DFT results

aniline adsorbed on GaN(0001), with three F for every four top Ga atoms (undissociated, 0.95 molecules/nm²) was studied in HSE06-D3//r2SCAN+rVV10 (remark: not checked against measurements; the slab has an unscreened polarization field; a bond of the surface opens), where its adsorption energy (negative if bound) equals -3.42 eV.
Within r2SCAN with HSE06 band edges, Gd_Al in luzonite-type Ga0.75Al0.25As (ordered alloy) is found to have an only stable charge of 0.00 e.
Within r2SCAN+rVV10, the reaction O-InEt2* + O3 → O-InEt(OOOEt)* (oxidant's insertion; following O-H* + InEt3 → O-InEt2* + C2H6; the grafted In is bonded to one O and one OH of the surface) on silanol-terminated SiO2(101) in the α-cristobalite structure, α_OH = 4.9 OH/nm² (single silanols only) (1.63 nm² surface cell) (remark: its electronic state is in doubt) is found to have a In-O distance at the transition state (a bond that the reaction forms) of 2.25 Å, a C-O distance at the transition state (a bond that the reaction forms) of 2.54 Å, a In-C distance at the transition state (a bond that the reaction breaks) of 3.02 Å and a lower bound on the transition state's imaginary frequency of 122 cm-1.
Within r²SCAN, an O atom (bonded to 2 In, 1 Ga and 1 Zn; 3.89 Å from the defect) at an O vacancy (charge +2; the missing O was bonded to 2 In, 1 Ga and 1 Zn; nearest metals Zn at 2.2 Å, Ga at 2.3 Å, In at 2.5 Å, In at 2.5 Å and Ga at 3.2 Å) in amorphous 4:1:1 indium-gallium-zinc oxide (remark: not checked against measurements; a learned potential made the glass; includes a lasting rearrangement of the glass; without the cell's charged background, about 0.2 eV higher per unit of positive charge; with the core hole its sign may differ) is found to have an initial-state O 1s binding-energy shift (relative to its element's mean in the defect-free film) of 0.57 eV and an initial-state O 1s binding-energy shift (relative to the same atom without the defect) of -0.07 eV.
*Al(CH3)3 → *Al(CH3)2 + *CH3 on NiAl(110) (Al/Ni-terminated, Ni precoverage 22.4 nm⁻²) (surface cell area 0.94 nm²) was studied in r2SCAN+rVV10//rev-vdW-DF2 (remark: the same calculation in rev-vdW-DF2 missed its lab check on clean surfaces' barriers; may include the slab's own magnetism; an adsorbed state may be short-lived; the surface itself rearranges; the program warned about an electronic state; the layer rearranges into a lower form than its reference), where its reverse activation barrier from the separately adsorbed products equals 0.34 eV.
the RuHCl3 + H → RuCl3 + H2 reaction with all species adsorbed on Al/Ru-terminated RuAl(110) was studied in harmonic transition-state theory on RPBE//rev-vdW-DF2 (remark: the path's real top is probably higher; probably too high; only an estimate, as no saddle converged), where its log10 of the forward rate constant in s⁻¹ (200 °C, per site at unit coverages) equals 5.1, its log10 of the forward rate constant in s⁻¹ (300 °C, per site at unit coverages) equals 6.7, its log10 of the forward rate constant in s⁻¹ (400 °C, per site at unit coverages) equals 7.9 and its log10 of the backward rate constant in s⁻¹ (300 °C, per site at unit coverages) equals 12.5.
A Zn atom (bonded to 4 O; 3.20 Å from the defect) at interstitial H (charge -1; as H on metal; nearest metals Ga at 1.6 Å, In at 2.9 Å, In at 3.1 Å, Zn at 3.2 Å and In at 3.3 Å) in amorphous 10:1:1 indium-gallium-zinc oxide was studied in r²SCAN (remark: not checked against measurements; a learned potential made the glass; the structure isn't a minimum in HSE06; usually not the lowest form at this charge; without the cell's charged background, about 0.2 eV higher per unit of positive charge; with the core hole its sign may differ), where its initial-state Zn 1s binding-energy shift (relative to its element's mean in the defect-free film) equals -0.04 eV and its initial-state Zn 1s binding-energy shift (relative to the same atom without the defect) equals -0.08 eV.
Within HSE06 on r2SCAN geometries, an O atom (bonded to 2 In and 2 Zn; 3.64 Å from the defect) at interstitial H (charge +1; as a hydroxyl; nearest metals Zn at 2.4 Å, Zn at 2.6 Å, Zn at 2.8 Å, Ga at 2.9 Å and In at 3.0 Å) in amorphous 1:1:2 indium-gallium-zinc oxide (remark: such values missed their lab check; a learned potential made the glass; includes a lasting rearrangement of the glass) is found to have a quadrupole coupling C_Q of ¹⁷O of 2.72 MHz.
Within r²SCAN, a freestanding (100) thin film (t = 0.72 nm) of tetragonal Ta2Si (tantalum silicide) (I4/mcm, #140) (7-atomic-layer slab, Si termination on both surfaces, 300 K, current ∥ [001]) (remark: not checked against measurements) is found to have a ballistic conductance per width (Fermi level shifted by -0.2 eV) of 7.26 G₀/nm, a ballistic conductance per width (Fermi level shifted by -0.1 eV) of 8.20 G₀/nm, a ballistic conductance per width (Fermi level shifted by +0.1 eV) of 6.04 G₀/nm and a ballistic conductance per width (Fermi level shifted by +0.2 eV) of 5.08 G₀/nm.
The etch step *Ga + *SbH2 + HF(g) → *Ga-F + SbH3(g) (HF turning SbH2 into SbH3; once the site has reacted with 2 HF) on clean GaSb(110) (1.58 nm² surface cell) was studied in RPBE//r2SCAN+rVV10 (remark: not checked against measurements; a better way to the gas may need less; a higher saddle may lie on the way; the reference surface relaxed to a lower form), where its overall barrier (largest rise from any state to a later one, desorption included) equals 1.03 eV.
Within TASK on r2SCAN+rVV10 geometries, a ferroelectric o-phase (Pca21) ZrO2 (001) layer between two grounded Ti-terminated TiN (111) contacts (8 cation planes thick, rock-salt TiN strained to fit the film, abrupt single-domain model, polarization counted from cubic fluorite, with 1/2 H added for each outermost cation at its top interface, at the top electrode) (remark: the same calculation in r2SCAN+rVV10 missed its lab check; a band edge is near the Fermi level in r2SCAN+rVV10, so carriers may spill into the film; electrons in the film probably pin an interface's barrier; includes any change in the interface's bonding) is found to have a change in the electron barrier on polarization switching (pointing away from the electrode minus toward it) of 0.00 eV.
A C_i-Mg_Si pair in 4H-SiC (P63mc, #186) (lowest-energy configuration for each charge state) was studied in HSE (remark: not checked against measurements), where its transition level above valence band (0/-1) equals 1.84 eV, its pressure coefficient of the transition level's height above the valence band (0/-1) equals 2 meV/GPa and its pressure coefficient of the transition level's depth below the conduction band (0/-1) equals 0 meV/GPa.
Within r²SCAN, an O atom (of a hydroxyl; neighbours Zn at 2.01 Å (which has 4 O), Zn at 2.06 Å (3 O), Zn at 2.08 Å (5 O); H at 1.025 Å; 1.03 Å from the defect) at interstitial H (charge -1; as a hydroxyl; nearest metals Zn at 2.3 Å, Zn at 2.5 Å, Zn at 2.5 Å, Zn at 2.6 Å and Zn at 2.9 Å) in amorphous 1:1:4 indium-gallium-zinc oxide (remark: such values missed their lab check; a learned potential made the glass; metals trap two of the electrons, and in HSE06 such forms are almost never as stable as charge +1; includes a lasting rearrangement of the glass) is found to have a quadrupole coupling C_Q of ¹⁷O of -2.62 MHz and a field-gradient asymmetry η of 0.45.
One impact of a neutral 25 eV Ne atom on freestanding monolayer h-BN (incident along the normal, aimed at a point 0.1 Å from the highest B atom, on a line that passes 0.10 Å from B at the top and 1.38 Å from N at the top, slab at 0 K) was studied in r2SCAN molecular dynamics (remark: not checked against measurements; one trajectory, not a mean), where its kinetic energy of the reflected Ne equals 1.72 eV, its share of its energy that the reflected Ne keeps equals 6.9 %, its exit angle of the reflected Ne (from the normal) equals 4 degrees and its scattering angle of the reflected Ne (from its incident direction) equals 176 degrees.
Within optB86b-vdW on r2SCAN geometries, vacancy-mediated tin diffusion in cubic ZrC (zirconium carbide) (Fm-3m, #225) (on the C sublattice, in a pair with one C vacancy) (remark: not checked against measurements) is found to have a solute-vacancy binding energy (positive if they attract) of 0.18 eV.
one adsorbed Y atom on an Cu(111) substrate was studied in r2SCAN+rVV10 (remark: this method missed its lab check on metal adatoms), where its adsorption energy from the free atom (negative if bound) equals -4.307 eV.
Within r2SCAN+rVV10 with HSE06 band edges, In_Pb in rock-salt PbS (remark: a charge may not be stable; a further charge may be stable; this method missed its lab check) is found to have a highest stable charge of 1 e and a lowest stable charge of -1 e.
Within HSE, a Vac_As-Si_As pair in zinc-blende GaAs (spin state with total moment 0 μB for defect charge +2 and 1 μB for defect charge +1) (remark: one charge is never the lowest (negative U); such values missed their lab check) is found to have a relaxation energy (charge +2, from the geometry of charge +1) of 0.56 eV, a Huang Rhys factor (charge +2, from the geometry of charge +1) of 44, an effective phonon energy (charge +2, along the +2/+1 configuration coordinate) of 13 meV, a relaxation energy (charge +1, from the geometry of charge +2) of 0.35 eV, a Huang Rhys factor (charge +1, from the geometry of charge +2) of 30 and an effective phonon energy (charge +1, along the +2/+1 configuration coordinate) of 11 meV.
V_O near an interface of HfO2/SiO2/Si(001) (0.8 Å into the amorphous SiO2 from interface 3, the second interface of SiO2 with HfO2, at a site bonded to 2 Hf + 1 Si, Fermi level at the VBM of Si, against O2 molecules) was studied in r²SCAN (remark: one site in one model; not checked against measurements), where its formation energy (charge +1) equals 6.53 eV.
A N_O-Li_Ga pair in β-Ga2O3 (charge +3, at a 4-fold site of Ga and a 3-fold site of O, C1 symmetry, local vibrational mode: the 3rd highest of 3) was studied in r²SCAN (remark: its lab check passed, but had no case like this; may lie within the host's longitudinal optical band), where its isotope shift of the harmonic wavenumber (⁶Li in place of ⁷Li at the defect's Li) equals 19.0 cm-1.
Within optB88-vdW//rev-vdW-DF2, the reaction Ru(Me-amd)2(CO)2* → Ru(Me-amd)2(CO)* + CO* on Ru(0001) precovered with 1.3 Me-amd per nm² (1.59 nm² cell, Me-amd: N,N'-dimethylacetamidinate) (remark: the same calculation in rev-vdW-DF2 missed its lab check on clean surfaces' barriers; the search may have missed a lower arrangement of the layer) is found to have an activation barrier from the adsorbed reactant of 0.23 eV and an energy of the transition state relative to the gas-phase reactant of -4.16 eV.
Within RPBE, the O interstitial at the (011) twin boundary of MnP-type NiSi (solute coverage of 1.51 nm⁻²) (remark: not checked against measurements) is found to have a segregation energy from the same sort of site in bulk NiSi (negative if bound) (most stable site) of -0.43 eV.
a single Zn adatom at a B step (with a triangular microfacet) of Au(111) was studied in transition-state theory on r2SCAN+rVV10 (remark: this method missed its lab check on barriers; only a scale, as the barrier is under 3 kT), where its rate per path of hopping on the terrace (250 °C) equals 1.3e+11 s⁻¹ and its rate per path of hopping on the terrace (400 °C) equals 2.4e+11 s⁻¹.
Within r2SCAN+rVV10//rev-vdW-DF2, the reaction Al(CH3)ClI* → Al(CH3)Cl* + I* on Al-terminated D023-ZrAl3(110) (remark: this method puts whole depositions too far uphill) is found to have a reaction energy (each species adsorbed separately) of -0.19 eV.